Simulation summary

* V_Ga-H complex near the interface of Al₂O₃ on As-terminated In₀.₅Ga₀.₅As(001), distance from interface 1 5.4 Å, within In₀.₅Ga₀.₅As, upper (001) face ending in As and adjoining Al₂O₃: HSE (remark: one site in one model; shallow levels aren't counted; includes a wider rearrangement of the stack) charge state with minimum formation energy at the In₀.₅Ga₀.₅As VBM 2 e, stable charge q at the In₀.₅Ga₀.₅As conduction-band edge Fermi level position -2 e